Formula & Symmetry & Case & Functional & Remark & Isotropic hyperfine constant a(²⁵Mg) [MHz] & Anisotropic ²⁵Mg hyperfine coupling constant b (A∥ = a + 2b) [MHz] \\
\hline
MgO & Fm-3m & Ag on Mg's site, charge 0, spin 1/2, about D4h symmetry, nucleus: Mg with 6 O at 2.09 to 2.13 Å, 2.99 Å from the atom with the most spin, mean of 8 alike & DD-PBE0 on HSE06 geometries & the isotropic part lacks core polarization & 0.61 & -0.10 \\